Calculations on Al on Ga's site next to interstitial N in wurtzite GaN (space group P63mc) (charge +2, spin 1/2, about C1 symmetry, nucleus: Ga with 4 N at 1.89 to 2.06 Å, 2.84 Å from the atom with the most spin) with r²SCAN on HSE06 geometries yield an e²qQ/h for ⁶⁹Ga of 63.9 MHz and a net unpaired spin inside the atomic Voronoi polyhedron of 0.041 electrons.